Simulation summary

- 4H-SiC in P63mc, Cl on C's site next to Mg on Si's site, 4H polytype, charge +1, Cs symmetry, atom: the defect's Mg, with 3 C and 1 Cl as neighbours: r2SCAN meta-GGA (remark: the structure may be metastable in r2SCAN) on-site force constant (stiffest axis, with all other atoms held) 19.3 eV/Å², on-site force constant (middle axis, with all other atoms held) 18.6 eV/Å², on-site force constant (softest axis, with all other atoms held) 9.98 eV/Å²
- monoclinic HfO2 in P21/c, Si–vacancy defect pair (Si(Hf)–V(Hf)), charge -3, C1 symmetry, atom: the defect's Si, with 4 O and 1 Hf as neighbours: r2SCAN meta-GGA on-site force constant (stiffest axis, with all other atoms held) 60.5 eV/Å², on-site force constant (middle axis, with all other atoms held) 46.3 eV/Å², on-site force constant (softest axis, with all other atoms held) 26.2 eV/Å²
- wurtzite GaN, Be–F defect pair (Be(Ga)–F(i)), charge -1, Cs symmetry, atom: the defect's Be, with 1 F and 3 N as neighbours: r2SCAN meta-GGA on-site force constant (stiffest axis, with all other atoms held) 16.9 eV/Å², on-site force constant (middle axis, with all other atoms held) 9.74 eV/Å², on-site force constant (softest axis, with all other atoms held) 9.00 eV/Å²
- diamond-cubic Ge, C–vacancy defect pair (C(Ge)–V(Ge)), at the measured lattice, charge -2, C3v symmetry, atom: the defect's C, with 3 Ge as neighbours: r2SCAN meta-GGA on-site force constant (stiffest axis, with all other atoms held) 16.7 eV/Å², on-site force constant (middle axis, with all other atoms held) 16.7 eV/Å², on-site force constant (softest axis, with all other atoms held) 3.20 eV/Å²